Simulation summary

Crystal	Case	Method	Remark	Overall reaction energy per atom removed [eV]
β-ZrF4(100)	reaction Zr* + 4 F* + 3 HBr(g) → Zr vacancy + ZrFBr3(g) + 3 HF(g) at a top Zr atom (originally bonded to 6 F), 1.54 nm² cell	rev-vdW-DF2//r2SCAN+rVV10	r2SCAN+rVV10 missed its lab check on which materials etch	3.22
AlF3 (amorphous)	reaction Al* + 3 F* + SiH4(g) → Al vacancy + AlHF2(g) + SiH3F(g) at a top Al atom (originally bonded to 5 F), cell area 1.39 nm²	r2SCAN+rVV10	this method missed its lab check on which materials etch; one site of one small amorphous model	4.86
fluorinated α-Al2O3(0001) with 15.3×10¹⁴ F/cm²	reaction Al* + 3 F* + H2(g) → Al vacancy + AlHF2(g) + HF(g) at a top Al atom (originally bonded to 3 O and 3 F), cell area 1.37 nm²	RPBE//r2SCAN+rVV10	r2SCAN+rVV10 missed its lab check on which materials etch	3.87